Computed values

A neutral Bi-on-S antisite (site 3 of 3) in Bi4S3Te3 in Cm (30-atom cell) was studied in LDA (remark: doubtful), where its total magnetization of the cell equals 0.010 μ_B and its largest on-site spin moment equals 0.001 μ_B.

Within optB88-vdW, the neutral H_i defect in As2 Mg1 O8 Si1 in Amm2 (24 atoms/cell) is found to have a total magnetization of the cell of 1 μ_B and a largest on-site spin moment of 0.209 μ_B.